First-principles data

Task: estimate the ωB97X-D3(BJ) result for the pre-reaction complex of the gas-phase ligand exchange RuOF4 + SiH2Cl2 → RuOClF3 + SiH2ClF (singlet state).
Answer: Si-F distance (bond that the reaction forms) 3.07 Å and Si-F Mayer bond order (bond that the reaction forms) 0.02

Task: estimate the ωB97X-D3(BJ) result for the product complex (PC) for the ligand exchange InF3(g) + SiH(CH3)3(g) → InHF2(g) + SiF(CH3)3(g) (singlet state).
Answer: Si-F distance (bond that the reaction forms) 1.68 Å and Si-F Mayer bond order (bond that the reaction forms) 0.79

Q: What does ωB97X-D3(BJ) give for the transition state for gas-phase ligand exchange between ZrF4 and SiH2Cl2 to give ZrHF3 and SiHCl2F (2-step reaction in the singlet state, step 2)?
A: The Si-F distance (bond that the reaction forms) is 1.63 Å and the Si-F Mayer bond order (bond that the reaction forms) is 0.95.